First-principles data

LAK with a full core hole on r2SCAN geometries run on a-InGaZnO (In:Ga:Zn = 3:1:2), O atom (of those within 4 Å) whose 1s level changes most at an O vacancy (charge +2) (remark: such values missed their lab check; a learned potential made the glass; some sites include a lasting rearrangement of the glass) finished: defect-induced shift of the O K-edge XANES centroid for the same atom (mean of 16 sites) = -0.03 eV, O K-edge absorption centroid shift relative to the same atom without the defect, minimum over 16 sites = -0.29 eV, defect-induced shift of the O K-edge XAS centroid for the same atom (highest of 16 sites) = 0.35 eV, 1σ scatter of the O K-edge XAS center-of-gravity shift over 16 sites = 0.18 eV
LAK with a full core hole on r2SCAN geometries run on Ga2O3 in the amorphous phase, hydroxyl's O at interstitial H (charge +1) (remark: such values missed their lab check; a learned potential made the glass; some sites include a lasting rearrangement of the glass) finished: defect-induced shift of the O K-edge XANES centroid for the same atom (mean of 16 sites) = 0.86 eV, O K-edge absorption centroid shift relative to the same atom without the defect, minimum over 16 sites = 0.26 eV, defect-induced shift of the O K-edge XAS centroid for the same atom (highest of 16 sites) = 1.32 eV, 1σ scatter of the O K-edge XAS center-of-gravity shift over 16 sites = 0.30 eV
LAK with a full core hole on r2SCAN geometries run on amorphous In-Zn mixed oxide with a molar In-to-Zn ratio of 1:3, hydroxyl's O at interstitial H (charge +1) (remark: such values missed their lab check; a learned potential made the glass; some sites include a lasting rearrangement of the glass) finished: defect-induced shift of the O K-edge XANES centroid for the same atom (mean of 15 sites) = 0.93 eV, O K-edge absorption centroid shift relative to the same atom without the defect, minimum over 15 sites = 0.43 eV, defect-induced shift of the O K-edge XAS centroid for the same atom (highest of 15 sites) = 1.36 eV, 1σ scatter of the O K-edge XAS center-of-gravity shift over 15 sites = 0.27 eV, shift of the intensity-weighted mean energy of the oxygen K-edge absorption from the same atom's defect-free value, averaged across the 3 sites where the absorber is bound to 1 In and 2 Zn = 0.74 eV, shift of the centroid of the O K-edge absorption (relative to the same atom without the defect, mean over the 9 sites where it's bonded to 3 Zn) = 0.97 eV
r2SCAN with half a core hole run on InGaZnO4 in the amorphous phase, O atom (of those within 4 Å) whose 1s level changes most at an O vacancy (charge 0) (remark: such values missed their lab check; a learned potential made the glass; some sites may ionize in a larger cell; some sites include a lasting rearrangement of the glass) finished: defect-induced shift of the O K-edge XANES centroid for the same atom (mean of 64 sites) = -0.14 eV, O K-edge absorption centroid shift relative to the same atom without the defect, minimum over 64 sites = -0.63 eV, defect-induced shift of the O K-edge XAS centroid for the same atom (highest of 64 sites) = 0.49 eV, 1σ scatter of the O K-edge XAS center-of-gravity shift over 64 sites = 0.23 eV, shift of the intensity-weighted mean energy of the oxygen K-edge absorption from the same atom's defect-free value, averaged across the 3 sites where the absorber is bound to 2 Ga and 1 Zn = -0.19 eV, shift of the intensity-weighted mean energy of the oxygen K-edge absorption from the same atom's defect-free value, averaged across the 6 sites where the absorber is bound to 1 Ga and 2 Zn = 0.06 eV
r2SCAN with a full core hole run on amorphous In-Ga-Zn oxide (In:Ga:Zn = 5:1:3), hydroxyl's O at interstitial H (charge +1) (remark: such values missed their lab check; a learned potential made the glass; some sites aren't minima in HSE06; some sites include a lasting rearrangement of the glass) finished: defect-induced shift of the O K-edge XANES centroid for the same atom (mean of 16 sites) = 0.97 eV, O K-edge absorption centroid shift relative to the same atom without the defect, minimum over 16 sites = 0.31 eV, defect-induced shift of the O K-edge XAS centroid for the same atom (highest of 16 sites) = 1.27 eV, 1σ scatter of the O K-edge XAS center-of-gravity shift over 16 sites = 0.25 eV, shift of the intensity-weighted mean energy of the oxygen K-edge absorption from the same atom's defect-free value, averaged across the 6 sites where the absorber is bound to 2 In and 1 Zn = 0.78 eV, shift of the centroid of the O K-edge absorption (relative to the same atom without the defect, mean over the 5 sites where it's bonded to 3 In) = 1.12 eV
r2SCAN with a full core hole run on a-InGaZnO (In:Ga:Zn = 1:1:4), O atom (of those within 4 Å) whose 1s level changes most at an O vacancy (charge 0) (remark: such values missed their lab check; a learned potential made the glass; some sites may ionize in a larger cell; some sites include a lasting rearrangement of the glass) finished: defect-induced shift of the O K-edge XANES centroid for the same atom (mean of 16 sites) = -0.11 eV, O K-edge absorption centroid shift relative to the same atom without the defect, minimum over 16 sites = -0.46 eV, defect-induced shift of the O K-edge XAS centroid for the same atom (highest of 16 sites) = 0.21 eV, 1σ scatter of the O K-edge XAS center-of-gravity shift over 16 sites = 0.18 eV, shift of the intensity-weighted mean energy of the oxygen K-edge absorption from the same atom's defect-free value, averaged across the 4 sites where the absorber is bound to 1 Ga and 3 Zn = -0.08 eV, shift of the centroid of the O K-edge absorption (relative to the same atom without the defect, mean over the 4 sites where it's bonded to 4 Zn) = -0.12 eV